Simulation summary

GGA-PBEsol gives a neutral O monovacancy (site 5 of 10) in monoclinic Mg1 O5 Ti1 Zr1 (space group No. 8) (calculated in a cell of 48 atoms) a calculated largest energy gap near the Fermi level of 2.612 eV and a calculated HOMO-LUMO gap of 0.426 eV. HSE predicts that Nb4Ir4Ga2BiSb (space group I-4) has a crystallographic density Dx of 11.73 g cm⁻³, a mean nearest-neighbour distance of 2.590 Å, a unit-cell parameter a of 6.112 Å, a unit-cell edge length c of 12.21 Å, a mean Bi–neighbor distance (4 nearest neighbors) of 2.699 Å and a mean Sb–neighbor distance (4 nearest neighbors) of 2.648 Å. PBEsol+DMFT predicts that Pt substituting for Co (site 5 of 5) in Fe2Co5Ni3 (space group P3m1) (20% Pt) has a highest long-lived on-site d-electron moment in the paramagnetic (PM) phase of 1.692 μ_B and a largest instantaneous d-electron local moment of 2.345 μ_B. r²SCAN predicts that a neutral Mo monovacancy in orthorhombic Mo2 Nb2 Si10 Ta1 (space group No. 69) (pure-element reservoirs, 45-atom supercell) has a defect formation energy of 5.05 eV. HSE gives a hexagonal Cu2 In1 Mg1(10-10) slab (space group No. 194) (11.3 Å thick) an electron work function of 3.87 eV. r²SCAN-L gives neutral antisite Zr on the Pd sublattice (site 3 of 4) in tetragonal Mg1 Pd9 Zr2 (space group No. 123) (calculated in a cell of 24 atoms) a DOS within ~0.4 eV of EF of 0.451 states/eV per atom. r²SCAN gives an As-on-Ge substitution (site 2 of 3) in monoclinic Ge1 Si1 (space group No. 5) (1-in-15 replacement) a substitution energy E_sub of 0.64 eV. GGA-PBEsol predicts that monoclinic Ag1 Cu1 K4 Sb2 (space group No. 12) has a hole effective mass (harmonic mean over directions) of 1.353 mₑ, a shear modulus (VRH average) of 9.35 GPa, an E_VRH of 24.19 GPa, a maximum phonon frequency at Γ (simulation cell) of 232.1 1/cm, an alloy formation enthalpy from the Cmcm parent compounds K2AgSb and K2CuSb of 0.996 meV/atom and a polycrystalline Poisson's ratio ν (Hill average) of 0.293. BEEF-vdW predicts that a Nb-on-Ti substitution in trigonal Ge1 Ta1 Ti1 (space group No. 157) (1-in-9 replacement) has a substitution energy E_sub of 0.77 eV. GGA-PBEsol predicts that a neutral Mg monovacancy in rhombohedral In3 Mg2 S8 Ti1 (space group No. 166) (calculated in a cell of 28 atoms) has a DOS within ~0.4 eV of EF of 0.044 states/eV per atom, a total magnetization of the cell of 0.000 μ_B and a maximum site-projected spin moment of 0.000 μ_B. mBEEF predicts that monoclinic Ca1 Cu1 In4 (space group No. 11) has a DOS within ~0.4 eV of EF of 0.287 states/eV per atom. HSE predicts that Mg2Y3Sc (space group P4/mmm) has a DOS within ~0.4 eV of EF of 0.975 states/eV per atom. r²SCAN predicts that Hf2VCN2 (space group P3m1) has a mean atomic volume of 10.9 A^3/atom. MS-PBEl predicts that a neutral Se monovacancy in a sheet of O3 Pd1 Se1 (calculated in a cell of 40 atoms) (remark: doubtful) has a CBM depth below vacuum of 4.74 eV. GGA-PBEsol gives a W-on-Nb substitution in tetragonal Nb1 Rh2 Ta5 (space group No. 115) (1-in-4 replacement) a DOS within ~0.4 eV of EF of 0.738 states/eV per atom. r²SCAN predicts that a Co-on-Ir substitution (site 1 of 2) in tetragonal Cr1 Ir6 Ru1 (space group No. 123) (1-in-24 replacement) has a substitution energy E_sub of 0.50 eV. HISS gives a neutral N interstitial in tetragonal Fe1 Pt14 Ta1 (space group No. 123) (calculated in a cell of 32 atoms) a total magnetization of the cell of 15.93 μ_B and a maximum site-projected spin moment of 3.898 μ_B. PET-OMAD-S (machine-learned potential) gives tetragonal Ir3 Ru2 Zn1 (space group No. 123) an elastic constant C44 of 161.6 GPa, a polycrystalline Poisson's ratio ν (Hill average) of 0.247, a longitudinal sound speed in the polycrystalline material of 5.447 km s⁻¹, a vt (polycrystal) of 3.156 km s⁻¹ and a ΘD (elastic) of 435.7 K. HSE predicts that a rhombohedral Au1 Bi4 Pd2(10-11) slab (space group No. 166) (7.8 Å thick) (remark: doubtful) has an electron work function of 4.23 eV. r²SCAN gives C49 TiSi2 (space group No. 63) a DOS within ~0.4 eV of EF of 0.262 states/eV per atom. r²SCAN predicts that a Tl-on-Cd substitution in wurtz-stannite Cu2CdSiSe4 (1-in-4 replacement) has a unit-cell parameter a of 8.142 Å, a unit cell dimension b of 6.793 Å, a unit-cell edge length c of 6.590 Å, a ⟨d⟩ from the doped site to its 4 NNs of 2.899 Å and a relative change in volume per atom of 1.642 %. GGA-PBEsol predicts that a Ni-on-Ir substitution in monoclinic B1 Ba2 Ir2 Sn2 (space group No. 12) (1-in-8 replacement) has a DOS within ~0.4 eV of EF of 0.470 states/eV per atom. r²SCAN predicts that a neutral Al monovacancy (8-fold site) in triclinic Al3 Cu2 Ir2 Ru3 (space group No. 2) (calculated in a cell of 30 atoms) has a mean radial shift ⟨Δr⟩ of the defect's first neighbours (negative if inward) of -0.131 Å and a displacement d_max of the most displaced host atom of 0.200 Å. r²SCAN gives a tetragonal Ir1 Pd1 Sn1 Zn1(100) slab (space group No. 119) (8.3 Å thick) an electron work function of 4.55 eV. OFR2 gives neutral antisite Nb on the Pt sublattice (next to 3 Nb and 9 Pt) in monoclinic Nb1 Pt7 (space group No. 12) (calculated in a cell of 32 atoms) a DOS within ~0.4 eV of EF of 0.731 states/eV per atom. r²SCAN gives a neutral Sb monovacancy in tetragonal O4 Sb1 Sc1 (space group No. 109) (calculated in a cell of 24 atoms) a total magnetization of the cell of 5 μ_B and a maximum site-projected spin moment of 0.760 μ_B. GGA-PBEsol gives monoclinic Pb3 S1 Se1 Te1 (space group No. 12) a mean atomic volume of 29.0 A^3/atom. HSE predicts that the (010) surface of InGa2AsSb2 (space group Cm) (8.6 Å film) has an IP of 5.00 eV. r²SCAN+SOC predicts that a neutral P monovacancy (5-fold site) in tetragonal P3 Pd7 Sc1 Sr2 (space group No. 119) (pure-element reservoirs, 26-atom supercell) (remark: doubtful: it includes the strain energy of another functional's geometry) has a defect formation energy of 2.55 eV. PET-OMat-S (machine-learned potential) gives orthorhombic Cd5 S4 Se2 Zn1 (space group No. 25) a bulk modulus of 52 GPa. HSE12 gives a (110) film of Mg4ZnGa (about 12 Å thick, with Al for the outermost Ga) a DOS within ~0.2 eV of EF of 0.347 states/eV per atom. r²SCAN predicts that Mn2Zr2CGe2 (space group I4/mmm) has a net magnetic moment μ of 0.93 Bohr magnetons per atom.